First-principles data

Within r²SCAN+rVV10, an α-In2Se3-structured Ga2Se3 single layer (biaxial strain: -1%, polarization reversal: uniform, lattice: fixed) (remark: not checked against measurements) is found to have a switching barrier of 55.52 meV per 5-atom cell.
Within GGA-PBEsol, 2D In2Se3 (monolayer, structure type α-In2Se3) (uniform polarization reversal at fixed lattice) (remark: not checked against measurements) is found to have a switching barrier of 40.67 meV per 5-atom cell.